Within transition-state theory on r2SCAN+rVV10, the reaction [C11H19O2]* + HfCp(NMe2)3 → NMe2* + [C11H19O2]Hf(C5H5)(NMe2)2* (HfCp(NMe2)3 = (cyclopentadienyl)tris(dimethylamido)hafnium) at a full inhibitor layer of 2,2,6,6-tetramethyl-3,5-heptanedione (enol) (bound by Hthd → C11H19O2* + ½ H2; 1.3 per nm²) on bare W(110) (1.48 nm² cell, gas at 10 Pa) (remark: not checked against measurements; from a constrained structure, not a true saddle; the final products' energy is unknown; with estimated vibrations) is found to have a log10 of net reaction events per site per second at 150 °C, disregarding competing reactions of -69.5, a log10 of net reaction events per site per second at 250 °C, disregarding competing reactions of -57.6 and a log10 of net reaction events per site per second at 350 °C, disregarding competing reactions of -49.5.

Within transition-state theory on HSE06-D3(BJ)//r2SCAN+rVV10, the reaction O-[C3H9Si]* + MoO2Cl2 → O-MoOCl2(O[C3H9Si])* at a full inhibitor layer of (diethylamino)trimethylsilane (bound by SiMe3(NEt2) + H* → SiC3H9* + C4H11N; 2.8 per nm²) on amorphous SiO2 with 4.1 OH per nm² (1.45 nm² cell, gas at 10 Pa) (remark: not checked against measurements; one patch of a glass that a learned potential made; the product can fall back, so it assumes a further step that takes 1 s; the slab has a lower form; with estimated vibrations) is found to have a log10 of net reaction events per site per second at 250 °C, disregarding competing reactions of -12.0, a log10 of net reaction events per site per second at 400 °C, disregarding competing reactions of -12.6 and a log10 of net reaction events per site per second at 550 °C, disregarding competing reactions of -12.9.

Within transition-state theory on ωB97M-V//r2SCAN+rVV10, the reaction OH* + iPrOH → OiPr* + H2O (iPrOH = isopropanol) on non-crystalline Al₂O₃ with 7.2 surface OH groups per square nanometer (lateral cell area 1.11 nm², under 10 Pa of gas) (remark: r2SCAN+rVV10 missed its lab check on sticking probabilities; one patch of a glass that a learned potential made; the slab has a lower form) is found to have a log10 of net reaction events per site per second at 150 °C, disregarding competing reactions of 0.4, a log10 of net reaction events per site per second at 250 °C, disregarding competing reactions of 0.9, a log10 of net reaction events per site per second at 350 °C, disregarding competing reactions of 0.6 and a log10 of net reaction events per site per second at 450 °C, disregarding competing reactions of 0.5.

Within transition-state theory on r2SCAN+rVV10, the reaction RuO4 → RuO4* (in which the surface's Si-N bond parts) at a full inhibitor layer of octylphosphonic acid (bound by OctPO3H2 + NH2* → PC8H18O3* + NH3; 4.3 per nm²) on amorphous Si3N4 with 4.3 NH2 and 4.3 NH per nm² (1.16 nm² cell, gas at 10 Pa) (remark: not checked against measurements; from a constrained structure, not a true saddle; its edge-sharing tetrahedra may be unusually reactive; one patch of a glass that a learned potential made; the final products' energy is unknown; the slab has a lower form; with estimated vibrations) is found to have a log10 of net reaction events per site per second at 150 °C, disregarding competing reactions of -57.4, a log10 of net reaction events per site per second at 250 °C, disregarding competing reactions of -46.3 and a log10 of net reaction events per site per second at 350 °C, disregarding competing reactions of -38.7.

The reaction [C5H7O2]* + Mo(PhEt)2 → [C5H7O2]Mo(PhEt)* + PhEt (Mo(PhEt)2 = bis(ethylbenzene)molybdenum) at a full inhibitor layer of acetylacetone (enol) (bound by Hacac → C5H7O2* + ½ H2; 3.4 per nm²), less one molecule per cell, on clean TiN (100) facet (lateral cell area 1.78 nm², under 10 Pa of gas) was studied in transition-state theory on rev-vdW-DF2//r2SCAN+rVV10 (remark: not checked against measurements; from a constrained structure, not a true saddle; its electronic state is in doubt; with estimated vibrations), where its log10 of net reaction events per site per second at 150 °C, disregarding competing reactions equals -31.8, its log10 of net reaction events per site per second at 250 °C, disregarding competing reactions equals -26.0 and its log10 of net reaction events per site per second at 350 °C, disregarding competing reactions equals -22.1.

Within transition-state theory on r2SCAN+rVV10, the reaction SiMe2(NMe2)2 → C6H17N2Si* + H* (by C-H scission; SiMe2(NMe2)2 = bis(dimethylamino)dimethylsilane) on clean ruthenium (0001) surface (lateral cell area 1.01 nm², under 10 Pa of gas) (remark: this method missed its lab check on sticking probabilities; assumes that the H is carried off) is found to have a log10 of net reaction events per site per second at 150 °C, disregarding competing reactions of 4.3, a log10 of net reaction events per site per second at 250 °C, disregarding competing reactions of 4.3, a log10 of net reaction events per site per second at 350 °C, disregarding competing reactions of 4.2 and a log10 of net reaction events per site per second at 450 °C, disregarding competing reactions of 4.2.

Within transition-state theory on HSE06-D3(BJ)//r2SCAN+rVV10, the reaction HCOOH → O2CH* + H* (by O-H scission) on non-crystalline HfO₂ with 6.7 surface OH groups per square nanometer (lateral cell area 1.19 nm², under 10 Pa of gas) (remark: r2SCAN+rVV10 missed its lab check on sticking probabilities; one patch of a glass that a learned potential made; other bonds change too; the product can fall back, so it assumes a further step that takes 1 s; the saddle may be that of another motion; with estimated vibrations) is found to have a log10 of net reaction events per site per second at 150 °C, disregarding competing reactions of 2.5, a log10 of net reaction events per site per second at 250 °C, disregarding competing reactions of 0.2, a log10 of net reaction events per site per second at 350 °C, disregarding competing reactions of -2.0 and a log10 of net reaction events per site per second at 450 °C, disregarding competing reactions of -3.6.

Within transition-state theory on optB88-vdW//r2SCAN+rVV10, the reaction O-H* + Ru(tmm)(CO)3 → O-Ru(CO)3(tmm·H)* (Ru(tmm)(CO)3 = tricarbonyl(trimethylenemethane)ruthenium) at a full inhibitor layer of bis(dimethylamino)dimethylsilane (bound by SiMe2(NMe2)2 + H* → SiC4H12N* + C2H7N; 1.9 per nm²), less one molecule per cell, on disordered RuO₂ on Ru(0001) with an OH density of 3.8 nm⁻² (ruthenium native-oxide model) (lateral cell area 1.57 nm², under 10 Pa of gas) (remark: not checked against measurements; from a constrained structure, not a true saddle; its electronic state is in doubt; one patch of a glass that a learned potential made; other bonds change too; the product can fall back, so it assumes a further step that takes 1 s; the true top may be higher; with estimated vibrations) is found to have a log10 of net reaction events per site per second at 150 °C, disregarding competing reactions of -1.9, a log10 of net reaction events per site per second at 250 °C, disregarding competing reactions of -4.3 and a log10 of net reaction events per site per second at 350 °C, disregarding competing reactions of -5.8.

Within transition-state theory on r2SCAN+rVV10, the reaction O-H* + Ru(EtCp)2 → O-Ru(EtCp)* + EtCpH (Ru(EtCp)2 = bis(ethylcyclopentadienyl)ruthenium) at a full inhibitor layer of 3-hexyne (bound by hexyne + H* → C6H11*; 2.7 per nm²) on amorphous TiO2 with 4.1 OH per nm² (1.46 nm² cell, gas at 10 Pa) (remark: not checked against measurements; an unconfirmed saddle; one patch of a glass that a learned potential made; the separated products may be too high; with estimated vibrations) is found to have a log10 of net reaction events per site per second at 150 °C, disregarding competing reactions of -34.1, a log10 of net reaction events per site per second at 250 °C, disregarding competing reactions of -27.9 and a log10 of net reaction events per site per second at 350 °C, disregarding competing reactions of -23.7.

Within transition-state theory on r2SCAN+rVV10, the reaction Ru(EtCp)2 → Ru(EtCp)* + EtCp* (Ru(EtCp)2 = bis(ethylcyclopentadienyl)ruthenium) at a full inhibitor layer of hexanethiol (bound by HexSH → C6H13S* + ½ H2; 6.1 per nm²) on clean copper (111) surface (lateral cell area 1.48 nm², under 10 Pa of gas) (remark: not checked against measurements; from a constrained structure, not a true saddle; the final products' energy is unknown; the inhibitors move aside, over an unknown barrier; with estimated vibrations) is found to have a log10 of net reaction events per site per second at 150 °C, disregarding competing reactions of -132.4, a log10 of net reaction events per site per second at 250 °C, disregarding competing reactions of -107.2 and a log10 of net reaction events per site per second at 350 °C, disregarding competing reactions of -90.1.

The reaction SiMe3(NHSiMe3) → C6H18NSi2* + H* (by C-H scission; SiMe3(NHSiMe3) = hexamethyldisilazane) on clean molybdenum (110) surface (lateral cell area 1.12 nm², under 10 Pa of gas) was studied in transition-state theory on r2SCAN+rVV10 (remark: this method missed its lab check on sticking probabilities; assumes that the H is carried off; with estimated vibrations), where its log10 of net reaction events per site per second at 150 °C, disregarding competing reactions equals 4.3, its log10 of net reaction events per site per second at 250 °C, disregarding competing reactions equals 4.2, its log10 of net reaction events per site per second at 350 °C, disregarding competing reactions equals 3.7 and its log10 of net reaction events per site per second at 450 °C, disregarding competing reactions equals 3.1.